DFT results

| Crystal | Space group | System | Method | Result |
|---|---|---|---|---|
| MgPS3F | R-3 | - | DD-r2SCANH | difference between the lowest direct and fundamental band gaps (E_dir − Eg) in DD-r2SCANH 0.00 eV |
| Fe3Si(1 1 0) | Fm-3m | - | r2SCAN meta-GGA | r²SCAN adsorption energy E_ads of molecularly adsorbed H2O -0.48 eV |
| Mn3Co2O9 | P-1 | - | r2SCAN+U | magnetic moment per atom 0.0 μB per atom |
| Sc2ZnSe4 spinel(1 0 0) | - | slab: large | the study of adsorption in HSE06 (starting from r2SCAN's structures) | CO adsorption energy (HSE06) -0.51 eV |
| Au4Pt9Mg | Cmmm | no spin | r2SCAN meta-GGA | E_f -0.2 eV atom⁻¹ |
| chalcopyrite CuBSe2 | I-42d | (110) surface | HSE06, as a correction to r2SCAN+rVV10 | ionization energy (HSE06) 5.37 eV; electron affinity χ of the lowest-energy surface calculated with HSE06 3.01 eV |
| GaAlB2O6 | Cc | - | r2SCAN meta-GGA | E_f -2.6 eV atom⁻¹ |
| In2Sr4N | I41/amd | - | r2SCAN meta-GGA | cell volume per atom 30 Å³/atom |